Calculated properties

Within r2SCAN-D4/SMD//B3LYP-D4, acidic Si–O hydrolysis (cluster: Si(CH3)2(OH)-OSi(OH)3, model for: low-k SiCOH, etchant: aq. H3O⁺) (explicit solvation by 3 further H2O, 1 mol dm⁻³ etchant, by an associative mechanism) (remark: this method missed its lab check; probably too high, as the hydronium must stay beside the bond) is found to have a Gibbs energy of the reactant complex relative to the separated reactants (25 °C) of 13.9 kJ/mol, a Gibbs energy of the intermediate relative to the separated reactants (adduct, 25 °C) of 88.6 kJ/mol, a Gibbs energy of the second transition state relative to the separated reactants (Si-O breaks, 25 °C) of 100.0 kJ/mol and a Gibbs energy of the product complex relative to the separated reactants (25 °C) of 43.7 kJ/mol.
Within PBE0-D3(BJ)/SMD//B3LYP-D4, HCl attack on a Ga(OH)2(H2O)-NHGa(OH)2(H2O) cluster representing GaN with Ga–N bond rupture in aqueous medium (3 extra explicit H2O, [preassociated etchant] = 1 M, via initial coordination of the entering group to the metal) (remark: this method missed its lab check; includes the metal's uptake of water; the metal may hold too few waters; forms with a further bridge, which can be much lower, were left out) is found to have a Gibbs energy of the reactant complex relative to the separated reactants (25 °C) of -26.5 kJ/mol, a Gibbs energy of the intermediate relative to the separated reactants (with the bond whole and a new group other than water on the metal, 25 °C) of -58.9 kJ/mol, a Gibbs energy of the second transition state relative to the separated reactants (Ga-N breaks, 25 °C) of 1.8 kJ/mol and a Gibbs energy of the product complex relative to the separated reactants (25 °C) of -66.6 kJ/mol.
Within ωB97M-V/C-PCM//B3LYP-D4, the aqueous cleavage of the Si-O bond of SiH(SiH3)2-OH (a cluster model of silicon) by H3PO4 (3 further explicit waters, etchant at 1 mol/L, direct path with no adduct) (remark: this method missed its lab check) is found to have a Gibbs energy of the reactant complex relative to the separated reactants (25 °C) of 30.8 kJ/mol, a Gibbs energy of the transition state relative to the separated reactants (Si-O forms, Si-O breaks and 3 H transfers, 25 °C) of 61.9 kJ/mol and a Gibbs energy of the product complex relative to the separated reactants (25 °C) of 5.0 kJ/mol.
the silicon nitride wet-etch step in which aqueous F⁻ with NH4⁺ breaks the Si-N bond of the model cluster Si(NH2)2(OH)-NHSiH3 (3 additional explicit water molecules, 1 M preassociated etchant, associative pathway) was studied in r2SCAN-D4/SMD//B3LYP-D4 (remark: this method missed its lab check), where its Gibbs energy of the reactant complex relative to the separated reactants (25 °C) equals 4.8 kJ/mol, its Gibbs energy of the first transition state relative to the separated reactants (Si-F forms, 25 °C) equals 38.4 kJ/mol, its Gibbs energy of the first intermediate relative to the separated reactants (adduct, 25 °C) equals 22.1 kJ/mol, its Gibbs energy of the second intermediate relative to the separated reactants (adduct, 25 °C) equals -20.7 kJ/mol, its Gibbs energy of the third intermediate relative to the separated reactants (adduct, 25 °C) equals -5.3 kJ/mol and its Gibbs energy of the fourth transition state relative to the separated reactants (H transfer, 25 °C) equals 22.4 kJ/mol.
Within ωB97M-V/SMD//B3LYP-D4, aq. H2O2 oxidation of Ga(OH)2(H2O)-AsH2 (Ga-As bond, GaAs cluster model) (no extra waters treated explicitly, 1 molar etchant, oxidation in multiple steps) (remark: this method missed its lab check; includes the metal's uptake of water; the metal may hold too few waters) is found to have a Gibbs energy of the reactant complex relative to the separated reactants (25 °C) of 14.4 kJ/mol, a Gibbs energy of the first transition state relative to the separated reactants (Ga-O forms, Ga-O breaks and H transfer, 25 °C) of 66.6 kJ/mol, a Gibbs energy of the intermediate relative to the separated reactants (with the bond whole and a new group other than water on the metal, 25 °C) of 15.1 kJ/mol and a Gibbs energy of the product complex relative to the separated reactants (25 °C) of -306.6 kJ/mol.
Within ωB97M-V/C-PCM//B3LYP-D4, Si-N hydrolysis in SiF3-NHSiH3 (SiN cluster model, aqueous, ethylenediamine-assisted) (explicit solvation by 3 further H2O, 1 mol dm⁻³ etchant, by an associative mechanism) (remark: this method missed its lab check) is found to have a Gibbs energy of the reactant complex relative to the separated reactants (25 °C) of 24.1 kJ/mol, a Gibbs energy of the first intermediate relative to the separated reactants (adduct, 25 °C) of -2.7 kJ/mol, a Gibbs energy of the second transition state relative to the separated reactants (2 H transfers, 25 °C) of 1.3 kJ/mol, a Gibbs energy of the second intermediate relative to the separated reactants (adduct, 25 °C) of -50.1 kJ/mol, a Gibbs energy of the third transition state relative to the separated reactants (H transfer, 25 °C) of -7.1 kJ/mol and a Gibbs energy of the third intermediate relative to the separated reactants (adduct, 25 °C) of -19.4 kJ/mol.
the aqueous cleavage of the Ge-F bond of [GeF5-F]²⁻ by OH⁻ (microsolvated by 3 additional H2O, c(etchant) = 1 mol/L, dissociative path) was studied in PBE0-D3(BJ)/SMD//B3LYP-D4 (remark: this method missed its lab check; continuum solvation is poor at so high a charge), where its Gibbs energy of the reactant complex relative to the separated reactants (25 °C) equals 32.3 kJ/mol, its Gibbs energy of the intermediate relative to the separated reactants (with the bond broken and nothing in its place, 25 °C) equals 129.0 kJ/mol and its Gibbs energy of the product complex relative to the separated reactants (25 °C) equals 0.6 kJ/mol.
the aqueous cleavage of the Si-C bond of SiF3-CH2SiH3 (a cluster model of SiC or SiCO) by acid hydrolysis with H3O⁺ (3 further explicit waters, etchant at 1 mol/L, associative path) was studied in ωB97M-V/C-PCM//B3LYP-D4 (remark: this method missed its lab check; probably too high, as the hydronium must stay beside the bond), where its Gibbs energy of the reactant complex relative to the separated reactants (25 °C) equals 44.9 kJ/mol, its Gibbs energy of the intermediate relative to the separated reactants (adduct, 25 °C) equals 86.9 kJ/mol, its Gibbs energy of the second transition state relative to the separated reactants (Si-O forms, Si-C breaks and 3 H transfers, 25 °C) equals 192.8 kJ/mol and its Gibbs energy of the product complex relative to the separated reactants (25 °C) equals -11.2 kJ/mol.
the aqueous cleavage of the Si-Si bond of Si(OSiH3)2(SiH3)-SiH3 (a cluster model of silicon under its native oxide) by HF2⁻ (3 further explicit waters, etchant at 1 mol/L, associative path) was studied in PBE0-D3(BJ)/SMD//B3LYP-D4 (remark: this method missed its lab check), where its Gibbs energy of the reactant complex relative to the separated reactants (25 °C) equals 33.2 kJ/mol, its Gibbs energy of the first transition state relative to the separated reactants (Si-F forms, 25 °C) equals 47.2 kJ/mol, its Gibbs energy of the first intermediate relative to the separated reactants (adduct, 25 °C) equals 45.9 kJ/mol, its Gibbs energy of the second transition state relative to the separated reactants (Si-Si breaks, 25 °C) equals 66.9 kJ/mol, its Gibbs energy of the second intermediate relative to the separated reactants (with the bond broken and a new group on the center, 25 °C) equals 53.8 kJ/mol and its Gibbs energy of the third transition state relative to the separated reactants (2 H transfers, 25 °C) equals 66.6 kJ/mol.
Within LC-ωPBE-D3(BJ)/SMD//B3LYP-D4, the aqueous cleavage of the Si-N bond of Si(OH)3-NHSiH3 (a cluster model of silicon nitride) by H2PO4⁻ (3 further explicit waters, etchant at 1 mol/L, associative path) (remark: this method missed its lab check) is found to have a Gibbs energy of the reactant complex relative to the separated reactants (25 °C) of 3.3 kJ/mol, a Gibbs energy of the first transition state relative to the separated reactants (Si-O forms and H transfer, 25 °C) of 58.0 kJ/mol, a Gibbs energy of the intermediate relative to the separated reactants (adduct, 25 °C) of -2.5 kJ/mol, a Gibbs energy of the second transition state relative to the separated reactants (Si-N breaks, 25 °C) of 6.9 kJ/mol and a Gibbs energy of the product complex relative to the separated reactants (25 °C) of -28.6 kJ/mol.
aqueous-phase Si–N bond breaking by H3PO4 in silicon nitride modeled by the SiF3-NH2 cluster (explicit solvation by 3 further H2O, 1 mol dm⁻³ etchant, by an associative mechanism) was studied in r2SCAN-D4/SMD//B3LYP-D4 (remark: this method missed its lab check), where its Gibbs energy of the reactant complex relative to the separated reactants (25 °C) equals 23.4 kJ/mol, its Gibbs energy of the first intermediate relative to the separated reactants (adduct, 25 °C) equals 9.5 kJ/mol, its Gibbs energy of the second intermediate relative to the separated reactants (adduct, 25 °C) equals -43.9 kJ/mol, its Gibbs energy of the third transition state relative to the separated reactants (Si-O forms, 25 °C) equals -15.7 kJ/mol, its Gibbs energy of the third intermediate relative to the separated reactants (adduct, 25 °C) equals -64.5 kJ/mol and its Gibbs energy of the fourth transition state relative to the separated reactants (Si-N breaks and 4 H transfers, 25 °C) equals 1.2 kJ/mol.
Within ωB97M-V/SMD//B3LYP-D4, the aqueous oxidation of the Si-Sn bond of SiF3-SnH3 (a cluster model of SiGeSn) by HO2⁻ (3 further explicit waters, etchant at 1 mol/L, multistep oxidation) (remark: this method missed its lab check) is found to have a Gibbs energy of the reactant complex relative to the separated reactants (25 °C) of 17.4 kJ/mol, a Gibbs energy of the first transition state relative to the separated reactants (Si-O forms and H transfer, 25 °C) of 19.5 kJ/mol, a Gibbs energy of the first intermediate relative to the separated reactants (adduct, 25 °C) of -59.2 kJ/mol, a Gibbs energy of the second transition state relative to the separated reactants (Si-Sn breaks, 25 °C) of -37.3 kJ/mol, a Gibbs energy of the second intermediate relative to the separated reactants (with the bond broken and a new group on the center, 25 °C) of -58.1 kJ/mol and a Gibbs energy of the third intermediate relative to the separated reactants (with the bond broken and a new group on the center, 25 °C) of -49.1 kJ/mol.
Ge-Ge bond cleavage by HF in the germanium cluster model GeHF2-GeH3 in water (explicit solvation by 3 further H2O, 1 mol dm⁻³ etchant, by an associative mechanism) was studied in ωB97M-V/SMD//B3LYP-D4 (remark: this method missed its lab check), where its Gibbs energy of the reactant complex relative to the separated reactants (25 °C) equals 29.8 kJ/mol, its Gibbs energy of the first intermediate relative to the separated reactants (adduct, 25 °C) equals 25.0 kJ/mol, its Gibbs energy of the second intermediate relative to the separated reactants (with the bond broken and a new group on the center, 25 °C) equals 158.8 kJ/mol and its Gibbs energy of the product complex relative to the separated reactants (25 °C) equals 20.7 kJ/mol.
the aqueous cleavage of the Si-O bond of SiF3-OSiH3 (a cluster model of SiO2) by OH⁻ with N(CH3)4⁺ (3 further explicit waters, etchant at 1 mol/L, its parts already together, associative path) was studied in LC-ωPBE-D3(BJ)/SMD//B3LYP-D4 (remark: this method missed its lab check), where its Gibbs energy of the reactant complex relative to the separated reactants (25 °C) equals 31.3 kJ/mol, its Gibbs energy of the first intermediate relative to the separated reactants (adduct, 25 °C) equals -80.7 kJ/mol, its Gibbs energy of the second transition state relative to the separated reactants (Si-O forms, 25 °C) equals -46.3 kJ/mol, its Gibbs energy of the second intermediate relative to the separated reactants (adduct, 25 °C) equals -54.6 kJ/mol, its Gibbs energy of the third transition state relative to the separated reactants (2 H transfers, 25 °C) equals -12.7 kJ/mol and its Gibbs energy of the third intermediate relative to the separated reactants (adduct, 25 °C) equals -30.8 kJ/mol.
the aqueous reaction between the HF2⁻ anion and GeF3-H that breaks the Ge–H bond (explicit solvation by 3 further H2O, 1 mol dm⁻³ etchant, by an associative mechanism) was studied in ωB97M-V/SMD//B3LYP-D4 (remark: this method missed its lab check), where its Gibbs energy of the reactant complex relative to the separated reactants (25 °C) equals 32.7 kJ/mol, its Gibbs energy of the first intermediate relative to the separated reactants (adduct, 25 °C) equals -21.9 kJ/mol, its Gibbs energy of the second transition state relative to the separated reactants (Ge-F forms and H transfer, 25 °C) equals -10.3 kJ/mol, its Gibbs energy of the second intermediate relative to the separated reactants (adduct, 25 °C) equals -19.9 kJ/mol, its Gibbs energy of the third transition state relative to the separated reactants (Ge-H breaks and H transfer, 25 °C) equals 35.1 kJ/mol and its Gibbs energy of the product complex relative to the separated reactants (25 °C) equals -78.6 kJ/mol.
Within ωB97M-V/SMD//B3LYP-D4, Si(CH3)3–OSiH3 + H2SO4 (aqueous Si–O cleavage, low-k organosilicate cluster model) (adduct-free direct pathway, 1 M etchant as a preformed complex, 3 added explicit waters) (remark: this method missed its lab check) is found to have a Gibbs energy of the reactant complex relative to the separated reactants (25 °C) of 22.7 kJ/mol, a Gibbs energy of the transition state relative to the separated reactants (Si-O forms, Si-O breaks and 2 H transfers, 25 °C) of 88.1 kJ/mol and a Gibbs energy of the product complex relative to the separated reactants (25 °C) of 25.7 kJ/mol.
the aqueous cleavage of the Si-O bond of Si-OH at a corner of the cube Si8O12, whose other corners bear H (a cluster model of SiO2) by HF (explicit solvation by 3 further H2O, 1 mol dm⁻³ etchant, by an associative mechanism) was studied in LC-ωPBE-D3(BJ)/SMD//B3LYP-D4 (remark: this method missed its lab check), where its Gibbs energy of the reactant complex relative to the separated reactants (25 °C) equals 20.3 kJ/mol, its Gibbs energy of the intermediate relative to the separated reactants (adduct, 25 °C) equals 7.8 kJ/mol, its Gibbs energy of the second transition state relative to the separated reactants (Si-O breaks, 25 °C) equals 52.1 kJ/mol and its Gibbs energy of the product complex relative to the separated reactants (25 °C) equals 21.4 kJ/mol.
Within ωB97M-V/C-PCM//B3LYP-D4, the aqueous cleavage of the Si-Ge bond of SiH(OH)2-GeH3 (a cluster model of SiGe) by HF (3 further explicit waters, etchant at 1 mol/L, associative path) (remark: this method missed its lab check) is found to have a Gibbs energy of the reactant complex relative to the separated reactants (25 °C) of 23.5 kJ/mol, a Gibbs energy of the first transition state relative to the separated reactants (Si-F forms and 2 H transfers, 25 °C) of 66.0 kJ/mol, a Gibbs energy of the first intermediate relative to the separated reactants (adduct, 25 °C) of 54.0 kJ/mol, a Gibbs energy of the second transition state relative to the separated reactants (Si-Ge breaks, 25 °C) of 60.1 kJ/mol, a Gibbs energy of the second intermediate relative to the separated reactants (with the bond broken and a new group on the center, 25 °C) of 34.4 kJ/mol and a Gibbs energy of the product complex relative to the separated reactants (25 °C) of -100.6 kJ/mol.
the reaction of TiF3–OTi(OH)3 (model compound for TiO2) with HF and the H3O⁺ ion that cleaves the Ti–O linkage in water (3 extra explicit H2O, [preassociated etchant] = 1 M, via initial coordination of the entering group to the metal) was studied in PBE0-D3(BJ)/SMD//B3LYP-D4 (remark: this method missed its lab check; includes the metal's uptake of water; the metal may hold too few waters; forms with a further bridge, which can be much lower, were left out), where its Gibbs energy of the reactant complex relative to the separated reactants (25 °C) equals -22.5 kJ/mol, its Gibbs energy of the first transition state relative to the separated reactants (Ti-F forms and H transfer, 25 °C) equals -4.9 kJ/mol, its Gibbs energy of the intermediate relative to the separated reactants (with the bond whole and a new group other than water on the metal, 25 °C) equals -49.5 kJ/mol, its Gibbs energy of the second transition state relative to the separated reactants (Ti-O breaks, 25 °C) equals -8.2 kJ/mol and its Gibbs energy of the product complex relative to the separated reactants (25 °C) equals -24.1 kJ/mol.
Within LC-ωPBE-D3(BJ)/SMD//B3LYP-D4, the GeH(GeH3)(SiH3)-GeH3/H2O etch reaction (SiGe cluster model, Ge-Ge bond breaking, aqueous) (microsolvated by 3 additional waters, in pure water, direct adduct-free channel) (remark: this method missed its lab check) is found to have a Gibbs energy of the reactant complex relative to the separated reactants (25 °C) of 17.7 kJ/mol, a Gibbs energy of the first transition state relative to the separated reactants (2 Ge-O bonds form and Ge-Ge breaks, 25 °C) of 188.7 kJ/mol, a Gibbs energy of the intermediate relative to the separated reactants (with the bond broken and a new group on the center, 25 °C) of 185.1 kJ/mol and a Gibbs energy of the product complex relative to the separated reactants (25 °C) of 45.3 kJ/mol.
Within DLPNO-CCSD(T)/CBS//B3LYP-D4 plus ωB97M-V/SMD solvation, aqueous-phase scission of the germanium–silicon bond in GeH3-SiH3 (a molecular model for SiGe) by the OH⁻ ion (direct reaction in 1 M etchant without forming an adduct, 3 extra explicit solvent waters) (remark: this method missed its lab check) is found to have a Gibbs energy of the reactant complex relative to the separated reactants (25 °C) of 32.0 kJ/mol, a Gibbs energy of the first transition state relative to the separated reactants (Ge-O forms and Ge-Si breaks, 25 °C) of 123.3 kJ/mol, a Gibbs energy of the intermediate relative to the separated reactants (with the bond broken and a new group on the center, 25 °C) of 105.2 kJ/mol, a Gibbs energy of the second transition state relative to the separated reactants (H transfer, 25 °C) of 114.6 kJ/mol and a Gibbs energy of the product complex relative to the separated reactants (25 °C) of 20.0 kJ/mol.
Within ωB97M-V/C-PCM//B3LYP-D4, the aqueous cleavage of the Ge-O bond of Ge(GeH3)3-OGeH3 (a cluster model of germanium's native oxide) by water (microsolvated by 3 additional waters, in pure water, direct adduct-free channel) (remark: this method missed its lab check) is found to have a Gibbs energy of the reactant complex relative to the separated reactants (25 °C) of 26.5 kJ/mol, a Gibbs energy of the transition state relative to the separated reactants (Ge-O forms, Ge-O breaks and 4 H transfers, 25 °C) of 107.0 kJ/mol and a Gibbs energy of the product complex relative to the separated reactants (25 °C) of 29.8 kJ/mol.
the aqueous cleavage of the Si-N bond of Si(NHSiH3)(OH)2-NHSiH3 (a cluster model of silicon nitride) by HF2⁻ (3 further explicit waters, etchant at 1 mol/L, associative path) was studied in PBE0-D3(BJ)/SMD//B3LYP-D4 (remark: this method missed its lab check), where its Gibbs energy of the reactant complex relative to the separated reactants (25 °C) equals 7.7 kJ/mol, its Gibbs energy of the first transition state relative to the separated reactants (Si-F forms, 25 °C) equals 58.8 kJ/mol, its Gibbs energy of the intermediate relative to the separated reactants (adduct, 25 °C) equals 10.3 kJ/mol, its Gibbs energy of the second transition state relative to the separated reactants (Si-N breaks, 25 °C) equals 15.6 kJ/mol and its Gibbs energy of the product complex relative to the separated reactants (25 °C) equals -14.1 kJ/mol.
the aqueous cleavage of the Si-N bond of Si(NH2)2(OH)-NHSiH3 (a cluster model of silicon nitride) by NH3 (3 further explicit waters, etchant at 1 mol/L, associative path) was studied in ωB97M-V/C-PCM//B3LYP-D4 (remark: this method missed its lab check), where its Gibbs energy of the reactant complex relative to the separated reactants (25 °C) equals 25.2 kJ/mol, its Gibbs energy of the first transition state relative to the separated reactants (Si-N forms, 25 °C) equals 59.5 kJ/mol, its Gibbs energy of the first intermediate relative to the separated reactants (adduct, 25 °C) equals 59.8 kJ/mol, its Gibbs energy of the second transition state relative to the separated reactants (H transfer, 25 °C) equals 100.4 kJ/mol, its Gibbs energy of the second intermediate relative to the separated reactants (adduct, 25 °C) equals 101.5 kJ/mol and its Gibbs energy of the third intermediate relative to the separated reactants (adduct, 25 °C) equals 88.9 kJ/mol.